Si(110) with 100% of its topmost atoms present as Si–H (one H each), band of the Si-H stretch of SiH bonded to three Si (the higher in wavenumber of 2 such; one mode per cell) at the reacting site after the step Si-H* + SiMe3(NMe2) → Si-SiMe3* + HNMe2, 1.3 nm² cell by DFT-PBEsol (remark: not checked against measurements; the product may have lower forms; rough, from few k-points) -> infrared intensity (per cell, summed over both in-plane directions) 29 km/mol
OH-terminated α-cristobalite SiO₂(101) with 4.9 single Si-OH groups per nm², band of the bend of CH bonded to two C (mixed with the rock of CH3 bonded to O; the 2nd highest in wavenumber of 7 such; 2 modes per cell) at the reacting site after the step O-H* + SiPh(OMe)3 → O-SiPh(OMe)2* + MeOH, 1.6 nm² cell by DFT-PBEsol (remark: not checked against measurements; the product may have lower forms; rough, from few k-points) -> infrared intensity (per cell, summed over both in-plane directions) 46 km/mol